Relaxed structures from a DFT study of interstitial O near the interface of amorphous SiO2 on amorphous InGaZnO4

They can include metastable forms and reference structures, such as a clean host or a free molecule. Learned potentials proposed many of the starting structures, and made any amorphous part.

A periodic cell (Ga20In20O151Si35Zn20), relaxed in r2SCAN:
246
Lattice="11 0 0 0 11 0 0 0 26.3236" pbc="T T T"
O 4.764 10.29 0.038
Si 9.321 10.068 0.117
O 7.629 9.961 0.176
O 9.773 0.539 0.449
O 6.732 1.883 0.398
O 1.541 7.471 0.51
Zn 8.848 2.139 0.601
O 4.65 3.738 0.559
Zn 0.449 5.769 0.59
Ga 6.287 0.15 0.724
O 2.164 2.504 0.715
O 2.117 10.437 0.794
In 5.404 5.787 0.921
O 9.542 6.013 0.983
O 6.637 7.462 1.156
O 9.995 9.02 1.185
In 8.629 7.55 1.906
Ga 0.911 8.689 1.91
Zn 2.992 3.869 1.973
In 1.896 0.993 2.184
O 9.037 3.22 2.18
O 1.054 4.716 2.196
O 6.06 10.76 2.482
O 4.298 5.385 2.665
Zn 4.624 9.35 2.695
O 2.712 8.433 2.822
Ga 10.683 3.591 2.86
O 6 2.82 3.146
O 10.954 7.446 3.085
O 0.738 10.225 3.118
O 0.441 1.991 3.314
O 3.515 10.906 3.304
O 3.134 2.518 3.428
Zn 7.858 2.458 3.47
Zn 3.663 6.97 3.74
O 8.167 8.525 3.681
Ga 5.548 4.486 3.771
O 7.01 5.601 3.902
Zn 0.79 5.879 3.921
Zn 7.403 10.262 3.862
In 5.035 1.18 3.986
Ga 2.25 9.827 4.14
O 8.563 0.795 4.219
O 5.143 8.189 4.244
O 10.351 4.493 4.501
In 10.645 0.574 4.647
In 9.964 8.152 4.795
O 2.425 6.104 4.927
Zn 6.834 7.375 4.87
Ga 2.56 2.19 5.162
O 6.154 10.862 5.264
O 1.763 0.533 5.365
O 4.759 4.552 5.435
In 8.388 4.906 5.371
O 7.288 3.107 5.554
O 2.673 8.977 5.684
O 8.596 6.923 5.841
O 10.662 9.794 5.757
O 4.272 1.875 5.892
Zn 5.037 9.283 5.957
O 0.206 6.944 6.077
In 7.922 1.198 6.346
O 10.11 1.812 6.31
O 1.852 3.533 6.26
Zn 10.856 3.61 6.322
Ga 3.155 4.946 6.286
Ga 1.913 7.488 6.484
Ga 5.63 3.453 6.697
O 6.219 7.908 6.936
In 1.976 10.441 7.223
O 9.436 4.727 7.277
O 3.058 6.372 7.43
O 8.223 10.422 7.356
Ga 10.02 6.567 7.486
Ga 4.493 0.935 7.64
O 6.136 1.781 7.597
O 6.574 4.864 7.625
Zn 10.073 9.753 7.625
O 4.25 10.109 7.559
O 3.978 3.833 7.877
Ga 7.551 8.782 7.864
O 2.72 1.22 8.121
O 1.553 8.573 8.134
Zn 10.34 1.603 8.34
Zn 5.624 6.571 8.318
O 9.239 8.059 8.264
Ga 2.358 2.971 8.435
O 8.478 2.192 8.455
O 0.313 10.946 8.476
Ga 7.946 4.008 8.586
O 0.374 6.084 8.749
O 0.53 3.195 8.754
Ga 6.801 1.45 9.404
In 2.256 6.955 9.38
O 4.339 7.594 9.507
O 6.888 9.132 9.55
O 5.002 0.708 9.663
Ga 10.755 4.63 9.661
In 4.781 9.591 9.692
Zn 4.789 3.969 9.768
O 6.601 3.279 9.911
O 8.92 4.901 9.911
Zn 0.897 9.659 10.003
O 3.097 2.935 10.229
O 6.279 6.08 10.366
O 3.396 5.435 10.463
O 2.816 10.065 10.766
O 7.636 0.714 10.866
O 10.28 10.348 10.887
In 3.179 1.056 11.029
In 8.306 9.661 10.971
O 1.314 7.987 11.067
Ga 7.911 5.871 11.194
Ga 4.71 6.505 11.216
O 0.494 4.955 11.326
O 9.768 2.538 11.443
Zn 2.304 4.169 11.502
O 8.908 7.344 11.68
Ga 10.582 0.918 11.823
In 7.729 2.682 11.802
O 5.271 9.175 11.882
O 1.29 1.587 11.989
O 4.404 8.046 12.225
In 0.09 6.895 12.332
O 5.717 2.529 12.369
O 7.597 4.674 12.56
Zn 10.565 3.85 12.659
In 2.557 8.921 12.773
O 4.484 5.566 13.002
O 7.721 9.626 12.985
O 3.639 1.1 13.1
O 2.349 4.123 13.44
O 2.127 6.813 13.388
O 10.003 0.162 13.464
Si 5.114 1.613 13.59
Zn 8.534 7.95 13.583
O 10.185 5.535 13.659
O 10.449 8.448 13.677
Ga 5.861 9.426 13.682
Zn 8.014 0.34 13.839
O 6.031 0.296 13.852
In 5.972 4.273 13.892
Si 3.054 5.556 13.867
O 1.391 10.221 13.856
In 1.889 2.001 14.015
O 8.237 2.234 14.048
O 10.875 2.762 14.215
Si 10.838 9.938 14.178
O 6.614 7.836 14.388
O 4.096 9.326 14.492
O 5.025 2.655 14.791
Si 9.48 2.635 15.036
Si 9.742 5.528 15.214
O 3.409 5.602 15.448
O 8.634 6.732 15.404
O 6.347 5.377 15.52
O 9.1 4.105 15.622
Si 6.975 6.814 15.611
O 10.335 10.05 15.732
O 2.109 2.048 15.996
O 0.027 5.793 16.14
Si 4.027 9.719 16.079
O 9.709 1.589 16.248
O 5.376 10.568 16.346
O 2.727 10.55 16.527
O 7.891 10.798 16.494
Si 9.495 0.046 16.684
Si 3.578 5.126 16.994
O 6.617 7.482 17.035
O 4.384 3.756 17.094
O 4.144 8.444 17.051
Si 2.465 1.034 17.166
Si 6.508 0.206 17.277
O 6.302 1.806 17.388
O 2.077 4.98 17.613
Si 0.573 5.567 17.633
O 4.442 6.129 17.942
Si 5.214 7.536 17.853
O 3.788 1.432 18.036
Si 4.96 2.545 17.955
O 1.263 0.968 18.246
O 9.921 10.794 18.211
O 0.581 7.045 18.3
O 10.579 4.599 18.482
O 6.482 10.582 18.772
Si 10.914 0.749 19.073
O 10.066 2.112 19.292
O 5.681 8.123 19.301
O 5.378 3.104 19.426
O 2.616 8.156 19.622
Si 1.175 7.423 19.738
Si 10.336 3.627 19.753
Si 5.863 9.629 19.914
O 3.126 4.01 20.414
O 4.35 10.012 20.372
O 0.268 0.074 20.49
O 0.178 8.432 20.515
O 1.378 6.065 20.58
O 0.654 3.559 20.672
Si 4.707 3.865 20.666
O 9.114 4.16 20.7
O 5.247 5.385 20.863
Si 3.34 8.867 20.894
Si 1.792 4.597 21.082
O 6.738 9.745 21.261
Si 0.611 9.761 21.351
O 2.183 9.622 21.734
O 4.059 7.692 21.769
O 4.963 3.027 22.025
Si 5.017 6.425 22.08
Si 8.826 3.972 22.282
O 6.493 6.959 22.42
O 7.544 3.032 22.52
O 1.945 4.713 22.68
O 10.826 9.837 22.738
O 6.074 0.827 22.841
Si 6.75 10.355 22.782
O 8.911 8.035 22.858
Si 6.111 2.425 22.983
O 10.162 3.417 23
O 8.54 5.404 23.055
O 8.326 10.599 23.119
Si 7.856 6.885 23.238
O 4.386 5.577 23.34
Si 9.436 9.474 23.428
O 6.076 9.363 23.843
Si 2.935 5.058 23.893
O 5.785 2.868 24.51
Si 10.578 3.421 24.573
O 2.361 6.34 24.718
O 0.753 2.338 24.804
O 2.982 3.693 24.781
O 7.572 6.927 24.844
O 9.707 9.411 25.009
O 3.009 0.919 25.11
O 2.837 9.075 25.069
O 10.912 4.911 25.171
O 9.145 3.146 25.324
Si 2.26 2.363 25.42
In 8.709 5.25 25.619
In 6.176 8.451 25.647
Si 2.748 7.567 25.707
Si 3.162 10.47 25.882
Si 5.954 3.199 26.084
O 4.3 7.271 26.192
O 6.882 4.54 26.304

A periodic cell (Ga20In20O151Si35Zn20, net moment 2 μB), relaxed in r2SCAN:
246
Lattice="11 0 0 0 11 0 0 0 26.3236" pbc="T T T"
O 6.871 4.566 0.022
Si 9.317 10.093 0.115
O 4.745 10.311 0.052
O 7.625 9.984 0.174
O 9.765 0.568 0.432
O 6.715 1.91 0.415
O 1.538 7.503 0.519
Zn 8.837 2.16 0.613
O 4.628 3.774 0.576
Zn 0.45 5.806 0.577
Ga 6.276 0.171 0.714
O 2.146 2.52 0.715
O 2.099 10.45 0.801
In 5.39 5.818 0.945
O 9.548 6.048 0.991
O 6.628 7.49 1.166
O 9.991 9.058 1.194
In 8.624 7.584 1.899
Ga 0.916 8.739 1.911
Zn 2.987 3.892 1.973
In 1.889 1.023 2.189
O 9.029 3.281 2.16
O 1.062 4.758 2.185
O 6.049 10.795 2.473
O 4.283 5.431 2.688
Zn 4.603 9.393 2.68
Ga 10.676 3.645 2.842
O 2.706 8.479 2.833
O 5.988 2.885 3.141
O 10.962 7.488 3.087
O 0.732 10.269 3.123
O 0.42 2.039 3.285
O 3.512 10.942 3.316
O 3.118 2.541 3.422
Zn 7.85 2.546 3.465
O 8.152 8.567 3.662
Ga 5.546 4.543 3.789
Zn 3.648 7.019 3.755
Zn 7.42 10.319 3.828
O 7.014 5.656 3.886
Zn 0.813 5.921 3.895
In 5.035 1.23 3.962
O 8.552 0.869 4.192
O 5.131 8.242 4.243
Ga 2.237 9.881 4.162
O 10.348 4.568 4.475
In 10.636 0.636 4.626
Zn 6.82 7.424 4.844
In 9.947 8.175 4.781
O 2.411 6.17 4.955
Ga 2.558 2.22 5.173
O 6.182 10.922 5.245
O 1.745 0.563 5.367
In 8.402 4.985 5.373
O 7.304 3.196 5.531
O 4.771 4.648 5.461
O 2.611 9.018 5.707
O 10.508 9.868 5.722
O 4.293 1.951 5.852
O 8.553 7 5.853
Zn 5.057 9.342 5.919
O 0.169 6.995 6.107
O 1.85 3.604 6.205
In 7.917 1.256 6.308
O 10.097 1.902 6.269
Zn 10.874 3.691 6.281
Ga 3.149 4.99 6.305
Ga 1.883 7.517 6.501
Ga 5.654 3.542 6.699
O 6.175 7.943 6.952
O 9.462 4.804 7.285
In 1.993 10.479 7.272
O 6.161 1.876 7.546
O 3.024 6.408 7.465
Ga 10.018 6.645 7.536
O 4.269 10.186 7.482
O 8.112 10.531 7.476
Ga 4.517 1.018 7.592
Zn 9.986 9.863 7.584
O 6.6 4.926 7.65
O 3.988 3.9 7.911
Ga 7.503 8.828 7.854
O 2.729 1.329 7.983
O 1.508 8.587 8.148
Zn 10.37 1.699 8.289
O 9.206 8.148 8.281
O 0.264 0.015 8.396
O 8.502 2.247 8.426
Zn 5.661 6.62 8.383
Ga 2.406 3.017 8.516
Ga 7.974 4.048 8.58
O 0.578 3.265 8.763
O 0.348 6.193 8.84
Ga 6.844 1.479 9.344
In 2.288 6.994 9.418
O 5.05 0.779 9.573
O 4.343 7.659 9.586
O 6.814 9.064 9.568
In 4.757 9.672 9.592
Ga 10.791 4.675 9.679
Zn 4.838 4.027 9.814
O 6.639 3.296 9.915
O 8.956 4.885 9.93
Zn 0.801 9.6 9.915
O 2.608 10.433 9.925
O 3.149 2.939 10.29
O 6.297 6.074 10.389
O 3.461 5.497 10.541
O 7.674 0.706 10.802
In 8.319 9.649 10.848
O 10.275 10.311 10.845
In 3.261 1.045 11.12
Ga 7.94 5.844 11.201
O 1.473 8.086 11.161
O 0.556 4.968 11.344
Ga 4.773 6.616 11.287
O 9.81 2.502 11.437
Zn 2.378 4.207 11.546
O 8.98 7.292 11.654
O 3.994 10.018 11.679
Ga 10.605 0.868 11.814
In 7.756 2.651 11.772
O 1.327 1.47 12.016
In 0.153 6.911 12.33
O 5.755 2.461 12.381
O 4.812 8.12 12.384
Zn 10.565 3.848 12.638
O 7.642 4.636 12.565
O 7.544 9.49 12.771
In 2.72 8.811 12.983
O 4.549 5.569 13.072
O 3.643 1.217 13.203
O 9.952 0.042 13.41
O 2.178 6.777 13.448
O 2.409 4.104 13.484
Zn 8.52 7.934 13.52
Si 5.181 1.558 13.629
Ga 5.784 9.23 13.623
Zn 7.944 0.207 13.674
O 10.233 5.515 13.654
O 10.416 8.383 13.693
O 5.97 0.136 13.779
In 6.054 4.237 13.93
Si 3.116 5.525 13.929
O 1.386 10.135 13.872
In 1.868 1.993 14.046
O 8.237 2.099 13.989
O 10.862 2.688 14.163
Si 10.832 9.874 14.175
O 6.777 7.886 14.535
O 4.112 9.212 14.639
O 5.261 2.566 14.861
Si 9.462 2.543 14.979
Si 9.789 5.448 15.21
O 9.082 4.026 15.529
O 6.371 5.392 15.535
O 3.438 5.589 15.512
O 8.723 6.649 15.509
Si 7.082 6.783 15.707
O 10.319 10.002 15.72
O 2.151 2.013 16.018
O 0.099 5.622 16.126
O 9.714 1.538 16.216
Si 4.07 9.707 16.199
O 5.366 10.646 16.364
O 7.891 10.756 16.541
O 2.74 10.506 16.619
Si 9.493 0.003 16.679
O 4.436 3.731 17.112
Si 3.622 5.1 17.052
O 6.708 7.405 17.149
Si 2.487 1.017 17.209
O 4.271 8.475 17.206
Si 6.525 0.191 17.322
O 6.353 1.79 17.491
Si 0.607 5.496 17.643
O 2.125 4.941 17.678
Si 4.991 2.528 18.004
O 4.484 6.103 17.998
Si 5.303 7.486 17.955
O 3.809 1.425 18.076
O 9.958 10.768 18.198
O 1.276 0.995 18.278
O 0.577 6.995 18.269
O 10.601 4.547 18.496
O 6.472 10.511 18.789
Si 10.917 0.737 19.078
O 10.046 2.083 19.309
O 5.754 8.048 19.417
O 5.372 3.103 19.476
O 2.597 8.101 19.622
Si 1.141 7.391 19.718
Si 10.334 3.593 19.774
Si 5.871 9.588 19.961
O 3.116 4.038 20.438
O 4.34 9.953 20.369
O 0.263 0.06 20.494
O 0.151 8.422 20.477
O 1.304 6.04 20.58
O 0.65 3.52 20.7
Si 4.691 3.865 20.706
O 9.107 4.148 20.701
O 5.264 5.37 20.907
Si 3.316 8.822 20.89
Si 1.764 4.591 21.1
Si 0.591 9.735 21.337
O 6.73 9.777 21.305
O 2.16 9.585 21.722
O 4.019 7.657 21.787
O 4.919 3.019 22.065
Si 5.005 6.417 22.11
Si 8.804 3.984 22.282
O 7.511 3.056 22.522
O 6.463 6.988 22.458
O 1.923 4.735 22.695
O 10.81 9.817 22.726
Si 6.744 10.381 22.823
O 6.065 0.848 22.897
O 8.885 8.051 22.868
Si 6.089 2.447 23.015
O 10.136 3.428 23.007
O 8.523 5.421 23.038
O 8.323 10.619 23.155
Si 7.841 6.895 23.251
O 4.376 5.572 23.37
Si 9.427 9.482 23.438
Si 2.916 5.067 23.91
O 6.062 9.384 23.872
O 5.774 2.911 24.537
Si 10.554 3.436 24.578
O 2.347 6.35 24.738
O 0.727 2.35 24.808
O 2.96 3.699 24.788
O 7.571 6.932 24.86
O 9.713 9.419 25.017
O 2.985 0.93 25.113
O 2.827 9.092 25.07
O 10.893 4.925 25.176
O 9.119 3.166 25.328
Si 2.234 2.372 25.424
In 8.697 5.263 25.648
Si 2.741 7.587 25.713
In 6.17 8.461 25.66
Si 3.145 10.485 25.887
Si 5.939 3.231 26.112
O 4.292 7.292 26.199

A periodic cell (Ga20In20O151Si35Zn20, charge -2), relaxed in r2SCAN:
246
Lattice="11 0 0 0 11 0 0 0 26.3236" pbc="T T T"
O 6.86 4.559 -0.001
O 4.764 10.32 0.005
Si 9.305 10.066 0.097
O 7.613 9.968 0.165
O 9.75 0.558 0.316
O 6.726 1.902 0.41
O 1.54 7.514 0.528
Zn 8.856 2.142 0.638
O 4.626 3.76 0.568
Zn 0.456 5.816 0.597
Ga 6.278 0.167 0.711
O 2.162 2.528 0.73
O 2.135 10.482 0.81
In 5.384 5.798 0.961
O 9.556 6.064 0.982
O 6.651 7.449 1.143
O 9.986 9.073 1.2
In 8.637 7.582 1.923
Zn 2.962 3.892 2.038
Ga 0.933 8.736 1.966
O 9 3.313 2.135
In 1.906 1.033 2.228
O 1.052 4.764 2.19
O 6.041 10.794 2.46
O 4.261 5.426 2.686
Zn 4.582 9.408 2.717
Ga 10.652 3.656 2.841
O 2.685 8.497 2.864
O 5.97 2.914 3.1
O 10.936 7.481 3.083
O 0.746 10.278 3.133
O 0.339 2.012 3.195
O 3.517 10.945 3.342
O 3.079 2.526 3.461
Zn 7.841 2.586 3.479
O 8.14 8.594 3.644
Ga 5.544 4.559 3.8
Zn 3.637 7.03 3.761
Zn 7.42 10.345 3.841
In 5.041 1.254 3.946
O 7.011 5.674 3.852
Zn 0.792 5.923 3.937
O 8.553 0.893 4.181
O 5.125 8.238 4.219
Ga 2.222 9.939 4.247
O 10.317 4.592 4.452
In 10.649 0.664 4.641
Zn 6.806 7.441 4.833
In 9.928 8.182 4.787
O 2.4 6.21 4.954
O 6.158 10.924 5.22
Ga 2.604 2.203 5.291
O 1.752 0.562 5.381
In 8.377 5.016 5.399
O 7.314 3.214 5.461
O 4.779 4.723 5.468
O 10.513 9.874 5.682
O 4.397 2.038 5.819
O 8.527 7.027 5.822
O 2.675 9.046 5.754
Zn 5.008 9.356 5.91
O 1.836 3.682 6.089
O 0.163 7.004 6.107
O 10.111 1.961 6.24
In 7.951 1.302 6.309
Zn 10.896 3.742 6.276
Ga 3.137 5.014 6.314
Ga 1.878 7.56 6.506
Ga 5.643 3.565 6.684
O 6.179 7.963 6.887
O 9.487 4.838 7.269
O 8.174 10.54 7.393
O 6.224 1.932 7.526
O 3.019 6.435 7.457
O 4.332 10.239 7.491
In 2.108 10.502 7.497
Ga 4.585 1.059 7.613
O 6.663 4.941 7.572
Ga 10.061 6.658 7.583
Zn 10.054 9.847 7.568
O 2.773 1.492 7.739
Ga 7.492 8.878 7.791
O 4.003 3.93 7.935
O 1.454 8.571 8.139
Zn 10.409 1.738 8.269
Zn 5.704 6.654 8.318
O 9.19 8.162 8.253
O 0.258 0.057 8.367
O 8.545 2.29 8.406
Ga 8.01 4.085 8.57
Ga 2.476 3 8.666
O 0.64 3.278 8.788
O 0.362 6.175 8.863
Ga 6.876 1.55 9.36
In 2.286 7.007 9.413
O 5.108 0.858 9.53
O 4.347 7.726 9.518
O 6.798 9.162 9.486
In 4.715 9.758 9.717
Zn 4.871 4.018 9.846
Ga 10.848 4.657 9.755
O 2.643 10.522 9.767
O 6.685 3.363 9.913
O 9.005 4.888 9.933
Zn 0.914 9.692 10.013
O 6.37 6.157 10.253
O 3.208 2.875 10.399
O 3.551 5.503 10.465
In 8.353 9.733 10.699
O 7.778 0.806 10.78
O 10.31 10.345 10.829
Ga 4.829 6.727 11.116
In 3.265 0.902 11.25
Ga 7.963 5.881 11.162
O 1.519 8.079 11.173
O 0.679 5.003 11.358
O 9.901 2.578 11.503
O 9.029 7.305 11.602
Zn 2.59 4.251 11.655
Ga 10.597 0.89 11.843
In 7.829 2.73 11.821
O 4.287 10.072 11.853
O 1.341 1.37 12.101
O 5.821 2.454 12.403
In 0.152 6.911 12.365
O 7.553 4.723 12.529
O 7.432 9.533 12.529
O 4.817 7.736 12.581
Zn 10.851 3.84 12.748
In 2.831 8.72 12.912
O 4.231 5.141 13.06
O 3.678 1.34 13.313
Ga 5.631 9.337 13.285
Zn 8.435 8.043 13.376
O 9.924 10.984 13.395
O 2.085 6.739 13.513
Zn 7.922 0.164 13.579
O 2.021 4.069 13.579
Si 5.247 1.599 13.688
O 10.197 5.485 13.658
O 10.333 8.353 13.708
O 1.387 10.013 13.818
O 6.007 0.164 13.861
In 5.968 4.301 13.894
O 8.245 2.059 13.954
Si 2.914 5.411 13.992
In 1.854 1.914 14.125
O 10.842 2.579 14.23
Si 10.833 9.826 14.154
O 6.879 8.112 14.53
O 4.105 9.25 14.592
O 5.387 2.604 14.92
Si 9.418 2.506 14.987
Si 9.729 5.427 15.206
O 6.224 5.607 15.387
O 9.029 3.995 15.516
O 3.301 5.516 15.559
O 8.688 6.613 15.567
Si 7.064 6.922 15.623
O 10.362 10.02 15.716
O 2.115 2.021 16.11
O 0.057 5.558 16.133
Si 4.066 9.7 16.14
O 9.625 1.526 16.261
O 5.342 10.641 16.406
O 2.739 10.506 16.6
O 7.892 10.681 16.59
Si 9.486 10.971 16.677
Si 3.575 5.066 17.083
O 6.676 7.45 17.116
Si 2.496 0.985 17.249
O 4.423 3.715 17.154
O 4.214 8.454 17.154
Si 6.526 0.161 17.326
O 6.369 1.765 17.511
Si 0.57 5.455 17.643
O 2.089 4.903 17.751
Si 5.266 7.486 17.898
Si 5.003 2.497 18.01
O 4.451 6.097 17.986
O 3.824 1.395 18.109
O 9.978 10.727 18.194
O 0.538 6.962 18.267
O 1.318 0.919 18.362
O 10.562 4.523 18.517
O 6.467 10.509 18.815
Si 10.919 0.686 19.091
O 10.061 2.041 19.317
O 5.697 8.037 19.383
O 5.383 3.068 19.491
O 2.569 8.096 19.601
Si 1.126 7.362 19.702
Si 10.323 3.553 19.78
Si 5.845 9.563 19.946
O 4.319 9.941 20.374
O 0.205 0.014 20.528
O 3.109 3.981 20.463
O 0.134 8.375 20.486
O 1.326 6.018 20.568
O 0.636 3.507 20.715
Si 4.689 3.824 20.712
O 9.088 4.085 20.71
O 5.244 5.337 20.902
Si 3.297 8.8 20.871
Si 1.762 4.569 21.103
Si 0.57 9.687 21.349
O 6.702 9.725 21.3
O 2.143 9.552 21.718
O 4 7.629 21.762
O 4.927 2.986 22.074
Si 4.989 6.395 22.095
Si 8.797 3.936 22.293
O 6.451 6.958 22.434
O 7.519 2.991 22.541
O 1.912 4.739 22.697
O 8.874 7.998 22.838
O 10.81 9.749 22.751
Si 6.733 10.33 22.814
O 6.058 0.801 22.903
Si 6.087 2.401 23.027
O 10.137 3.407 23.021
O 8.495 5.378 23.021
O 8.317 10.565 23.133
Si 7.822 6.852 23.236
O 4.365 5.563 23.365
Si 9.409 9.42 23.434
Si 2.903 5.077 23.915
O 6.061 9.33 23.863
O 5.766 2.874 24.54
Si 10.557 3.438 24.594
O 2.345 6.372 24.73
O 0.734 2.358 24.824
O 2.953 3.714 24.794
O 7.559 6.902 24.84
O 9.67 9.334 25.014
O 2.992 0.947 25.104
O 2.825 9.104 25.076
O 10.896 4.932 25.175
O 9.125 3.167 25.345
Si 2.242 2.383 25.444
In 8.692 5.256 25.67
Si 2.739 7.599 25.724
In 6.17 8.443 25.671
Si 3.157 10.502 25.887
Si 5.937 3.216 26.114
O 4.288 7.288 26.206

A periodic cell (Ga20In20O151Si35Zn20, charge -2), relaxed in r2SCAN:
246
Lattice="11 0 0 0 11 0 0 0 26.3236" pbc="T T T"
O 4.747 10.324 0.048
O 7.63 9.998 0.143
Si 9.32 10.077 0.121
O 9.782 0.552 0.425
O 6.73 1.903 0.364
O 1.529 7.484 0.498
Zn 8.841 2.138 0.634
O 4.626 3.73 0.569
Zn 0.466 5.776 0.608
Ga 6.285 0.175 0.728
O 2.116 2.507 0.731
O 2.091 10.454 0.792
In 5.393 5.813 0.954
O 9.573 6.014 1.039
O 6.664 7.472 1.168
O 9.976 9.03 1.195
Ga 0.883 8.713 1.931
Zn 2.99 3.886 1.985
In 8.648 7.538 2.003
In 1.883 1.005 2.21
O 9.044 3.24 2.186
O 1.067 4.738 2.209
O 6.082 10.802 2.485
O 4.284 5.399 2.682
Zn 4.634 9.383 2.68
O 2.642 8.453 2.828
Ga 10.681 3.625 2.888
O 6.023 2.876 3.149
O 10.904 7.487 3.119
O 0.725 10.276 3.128
O 3.516 10.919 3.295
O 0.459 2.04 3.364
O 3.16 2.533 3.429
Zn 7.876 2.503 3.518
Zn 3.639 7.001 3.71
Ga 5.58 4.541 3.781
O 8.155 8.546 3.766
O 7.045 5.67 3.934
Zn 0.776 5.921 3.913
Zn 7.396 10.297 3.91
In 5.038 1.226 3.972
Ga 2.242 9.848 4.15
O 8.572 0.823 4.241
O 5.112 8.218 4.198
O 10.345 4.555 4.519
In 10.652 0.597 4.678
O 2.405 6.154 4.926
Zn 6.795 7.421 4.885
In 9.954 8.191 4.876
Ga 2.578 2.234 5.16
O 6.106 10.9 5.272
O 1.803 0.577 5.38
O 4.786 4.612 5.443
In 8.383 4.984 5.447
O 7.297 3.147 5.581
O 2.724 9.006 5.695
O 10.818 9.799 5.78
O 4.293 1.935 5.917
Zn 4.974 9.316 5.923
O 8.604 7.009 6.028
O 0.197 6.976 6.162
O 10.118 1.869 6.313
O 1.881 3.565 6.282
Zn 10.875 3.668 6.312
Ga 3.165 4.992 6.255
In 7.923 1.237 6.371
Ga 1.909 7.535 6.49
Ga 5.639 3.486 6.711
O 6.171 7.918 6.86
O 8.301 10.339 7.103
In 2.03 10.494 7.226
O 9.458 4.747 7.332
O 3.021 6.383 7.427
Ga 4.544 0.968 7.634
O 6.624 4.893 7.626
Ga 10.013 6.62 7.586
Zn 10.115 9.801 7.616
O 4.265 10.156 7.578
O 6.167 1.814 7.662
Ga 7.545 8.789 7.724
O 4.029 3.908 7.889
O 2.799 1.266 8.231
O 1.589 8.612 8.163
Zn 10.39 1.665 8.314
Zn 5.65 6.575 8.273
O 0.361 0.015 8.434
Ga 2.409 3.044 8.422
O 9.218 8.144 8.445
O 8.5 2.155 8.495
Ga 7.993 3.999 8.577
O 0.577 3.234 8.747
O 0.352 6.134 8.856
In 2.307 6.932 9.377
O 4.376 7.612 9.413
O 6.894 9.282 9.404
Ga 6.842 1.463 9.525
Ga 10.805 4.612 9.725
In 4.808 9.591 9.698
O 5.086 0.703 9.762
Zn 4.847 4.089 9.784
O 6.645 3.337 9.922
Zn 0.972 9.643 9.902
O 8.959 4.837 9.961
O 3.131 3.054 10.233
O 6.381 6.23 10.364
O 3.562 5.552 10.559
In 8.544 9.219 10.648
O 2.851 10.112 10.677
O 10.318 10.269 10.735
In 3.183 1.127 10.892
O 7.803 0.823 11.001
O 1.39 7.996 11.059
Ga 7.964 5.86 11.184
Ga 4.84 6.749 11.247
O 0.634 4.957 11.344
O 9.895 2.622 11.392
Ga 10.511 0.888 11.618
Zn 2.499 4.272 11.579
O 9.082 7.262 11.606
In 7.84 2.867 11.781
O 1.267 1.433 11.89
O 4.824 8.523 11.89
O 5.754 2.59 12.336
In 0.215 6.856 12.356
O 7.588 9.374 12.532
O 7.582 4.783 12.623
In 2.67 8.967 12.563
Zn 10.882 3.76 12.698
Zn 7.914 0.286 13.016
O 3.663 1.129 12.983
O 4.593 5.819 13.082
O 9.919 0.06 13.254
Ga 5.839 9.249 13.335
O 2.206 6.974 13.407
O 6.016 0.154 13.54
Si 5.168 1.56 13.487
O 2.453 4.288 13.473
Zn 8.53 7.933 13.495
O 10.291 5.465 13.646
O 10.429 8.405 13.632
O 1.336 10.24 13.827
O 8.254 2.111 13.851
In 5.913 4.252 13.881
Si 3.131 5.712 13.893
In 1.784 1.455 13.951
O 4.051 9.512 14.148
Si 10.759 9.921 14.075
O 10.917 2.577 14.207
O 6.684 7.909 14.41
O 5.198 2.5 14.779
Si 9.433 2.507 14.892
Si 9.734 5.431 15.158
O 3.821 8.584 15.259
O 8.633 6.644 15.356
O 9.064 3.997 15.459
O 6.3 5.396 15.499
O 3.436 5.711 15.498
Si 6.979 6.811 15.586
O 10.221 10.043 15.613
O 2.225 1.82 15.869
O 9.553 1.534 16.18
O 10.975 5.658 16.165
O 5.231 10.562 16.371
Si 3.955 9.597 16.559
O 7.796 10.676 16.584
Si 9.382 10.993 16.613
O 2.622 10.419 16.892
O 4.376 3.726 17.025
Si 3.62 5.137 16.995
O 6.637 7.462 17.039
Si 2.421 1.017 17.215
Si 6.421 0.124 17.309
O 6.247 1.727 17.456
O 2.115 4.996 17.625
Si 0.567 5.469 17.638
O 4.273 8.565 17.729
Si 4.923 2.538 17.947
O 4.536 6.065 17.985
O 3.714 1.473 18.098
Si 5.378 7.435 18.06
O 9.94 10.752 18.111
O 1.155 1.186 18.206
O 0.487 6.938 18.334
O 10.642 4.435 18.488
O 6.374 10.458 18.791
Si 10.858 0.726 19.019
O 9.946 2.019 19.371
O 5.332 3.153 19.399
O 5.975 7.918 19.507
O 2.53 7.943 19.718
Si 10.335 3.523 19.787
Si 1.048 7.3 19.791
Si 5.9 9.492 19.988
O 3.101 4.085 20.421
O 4.349 9.774 20.386
O 0.311 10.984 20.373
O 0.09 8.368 20.534
O 1.138 5.94 20.646
O 0.662 3.4 20.705
Si 4.678 3.869 20.671
O 9.133 4.144 20.698
O 5.287 5.352 20.92
Si 3.28 8.71 20.936
Si 1.726 4.521 21.125
Si 0.572 9.713 21.317
O 6.755 9.787 21.314
O 2.136 9.538 21.722
O 3.981 7.567 21.854
O 4.91 2.978 21.998
Si 5.016 6.362 22.154
Si 8.802 3.992 22.279
O 7.491 3.08 22.501
O 6.455 6.973 22.502
O 1.93 4.663 22.71
O 10.776 9.889 22.686
Si 6.74 10.382 22.838
O 6.058 0.848 22.875
O 8.877 8.082 22.851
Si 6.074 2.448 22.989
O 10.119 3.418 23.014
O 8.544 5.446 22.983
O 8.31 10.642 23.186
Si 7.862 6.902 23.258
O 4.392 5.483 23.386
Si 9.422 9.506 23.442
Si 2.911 5.04 23.928
O 6.057 9.379 23.873
O 5.741 2.907 24.501
Si 10.547 3.433 24.588
O 2.357 6.367 24.686
O 0.719 2.341 24.8
O 2.94 3.693 24.826
O 7.626 6.936 24.863
O 9.741 9.422 25.01
O 2.977 0.929 25.108
O 2.828 9.093 25.067
O 10.902 4.921 25.17
O 9.121 3.163 25.346
Si 2.216 2.357 25.446
In 8.704 5.262 25.707
Si 2.739 7.582 25.705
In 6.189 8.458 25.682
Si 3.146 10.484 25.895
Si 5.928 3.217 26.085
O 4.29 7.28 26.183
O 6.847 4.565 26.286
